Computed values

| crystal | case | functional | remark | ΔEB(Ge 2p) relative to the perfect crystal [eV] | screening contribution to the Ge 2p binding-energy shift with respect to the pristine crystal [eV] |
|---|---|---|---|---|---|
| Ge-I | substitutional N atom, at the measured lattice, charge +1, atom: Ge with 1 N at 2.12 Å and 3 Ge at 2.51 Å, 2.1 Å from the defect | r2SCAN ΔSCF | such values missed their lab check; one k-point can split like atoms by about 0.3 eV; less sure, as charge may have moved towards the hole | 0.78 | 0.01 |